DFT results

| crystal | symmetry | case | functional | result |
|---|---|---|---|---|
| Mg₃Y₂Sc (110) surface | P4/mmm | thickness t = 10.4 Å | r2SCAN | mean distance to the nearest neighbour 3.165 Å; distance between the film's outermost nuclei 8.137 Å; shortest distance between two atoms 3.039 Å |
| Cr₄AuGaC₂ (112̄0) surface | P6̄m2 | thickness t = 5.7 Å | PBEsol | mean distance to the nearest neighbour 2.072 Å; distance between the film's outermost nuclei 4.359 Å; shortest distance between two atoms 1.869 Å |
| MnAu₂Ag₆ (001) surface | C2/m | thickness t = 18.1 Å | PBEsol | mean distance to the nearest neighbour 2.798 Å; distance between the film's outermost nuclei 16.09 Å; shortest distance between two atoms 2.736 Å |
| Cd₅S₂Se₃ (100) surface | C2 | thickness t = 14.2 Å | HSE06 | mean distance to the nearest neighbour 2.505 Å; distance between the film's outermost nuclei 13.90 Å; shortest distance between two atoms 2.335 Å |
| Zr₁₀Ga₆N (101̄1) surface | P3̄1m | thickness t = 8.7 Å | r2SCAN | mean distance to the nearest neighbour 2.555 Å; distance between the film's outermost nuclei 7.938 Å; shortest distance between two atoms 2.139 Å |
| Ta₃In (110) surface | P4/mmm | thickness t = 4.8 Å | r2SCAN | mean distance to the nearest neighbour 2.761 Å; distance between the film's outermost nuclei 3.699 Å; shortest distance between two atoms 2.660 Å |
| CsTlCu₂Cl₄ (100) surface | I222 | thickness t = 7.4 Å | r2SCAN | mean distance to the nearest neighbour 2.417 Å; distance between the film's outermost nuclei 6.277 Å; shortest distance between two atoms 2.109 Å |
| Mg₂CuAl | - | slab model of the (0001) surface, ~13 Å thick, indexed on the ordered crystal's axes, outermost Mg replaced by Ca | PBEsol | mean distance to the nearest neighbour 2.704 Å; height between the outermost atoms 12.05 Å; distance from a replaced site to the nearest atom of the rest of the film 3.124 Å |
| SrAg₂GaSi | - | slab model of the (100) surface, ~9 Å thick, indexed on the ordered crystal's axes, outermost Ag replaced by Au | PBEsol | mean distance to the nearest neighbour 2.615 Å; height between the outermost atoms 6.762 Å; distance from a replaced site to the nearest atom of the rest of the film 2.380 Å |
| La₄BBrCl₄ (010) surface | C2/m | thickness t = 8.2 Å | r2SCAN | mean distance to the nearest neighbour 2.709 Å; distance between the film's outermost nuclei 6.822 Å; shortest distance between two atoms 2.416 Å |
| omega-Ti (101̄1) surface | - | thickness t = 15.9 Å | r2SCAN | mean distance to the nearest neighbour 2.669 Å; distance between the film's outermost nuclei 14.57 Å; shortest distance between two atoms 2.625 Å |
| Li3TaO4 | C2/m | (010) surface, 4.6 Å film | HSE06 | mean distance to the nearest neighbour 1.866 Å; distance between the film's outermost nuclei 4.529 Å; shortest distance between two atoms 1.778 Å |
| SrAuAs | P63/mmc | (11-20) surface, 8.9 Å film | r2SCAN | mean distance to the nearest neighbour 2.710 Å; distance between the film's outermost nuclei 7.036 Å; shortest distance between two atoms 2.473 Å |
| KTcO₃ (001) surface | P2₁/m | thickness t = 19.6 Å | PBEsol | mean distance to the nearest neighbour 1.985 Å; distance between the film's outermost nuclei 17.48 Å; shortest distance between two atoms 1.692 Å |
| RhNi₃ (001) surface | Pmmn | thickness t = 8.8 Å | r2SCAN | mean distance to the nearest neighbour 2.465 Å; distance between the film's outermost nuclei 7.189 Å; shortest distance between two atoms 2.417 Å |
| Hf₂Nb₂CN₂ (010) surface | Imm2 | thickness t = 11.2 Å | r2SCAN | mean distance to the nearest neighbour 2.166 Å; distance between the film's outermost nuclei 9.269 Å; shortest distance between two atoms 2.086 Å |
| GeO₂ | - | slab model of the (001) surface, thickness ≈ 10 Å, Te substituted for the outermost O | PBEsol | mean distance to the nearest neighbour 1.867 Å; height between the outermost atoms 11.40 Å; distance from a replaced site to the nearest atom of the rest of the film 2.534 Å |
| TiTaMoIr (110) surface | F4̄3m | thickness t = 6.6 Å | r2SCAN | mean distance to the nearest neighbour 2.662 Å; distance between the film's outermost nuclei 4.451 Å; shortest distance between two atoms 2.607 Å |
| Zr₃Sn (111) surface | Pm3̄m | thickness t = 12.7 Å | r2SCAN | mean distance to the nearest neighbour 3.087 Å; distance between the film's outermost nuclei 10.66 Å; shortest distance between two atoms 3.049 Å |
| HfTaMn₂ (110) surface | P4/mmm | thickness t = 6.5 Å | PBEsol | mean distance to the nearest neighbour 2.584 Å; distance between the film's outermost nuclei 4.626 Å; shortest distance between two atoms 2.506 Å |
| SrCuS2 | Cmcm | (001) surface, 4.5 Å film | r2SCAN | mean distance to the nearest neighbour 2.358 Å; distance between the film's outermost nuclei 2.934 Å; shortest distance between two atoms 2.171 Å |
| ZrNbW₂N₄ (112̄0) surface | P6̄m2 | thickness t = 7.3 Å | r2SCAN | mean distance to the nearest neighbour 2.084 Å; distance between the film's outermost nuclei 6.140 Å; shortest distance between two atoms 1.993 Å |
| NiCu4Al2 | R3m | (11-20) surface, 6.6 Å film | r2SCAN | mean distance to the nearest neighbour 2.428 Å; distance between the film's outermost nuclei 5.656 Å; shortest distance between two atoms 2.314 Å |
| Pd₄Te (100) surface | Fdd2 | thickness t = 9.6 Å | PBEsol | mean distance to the nearest neighbour 2.652 Å; distance between the film's outermost nuclei 8.018 Å; shortest distance between two atoms 2.587 Å |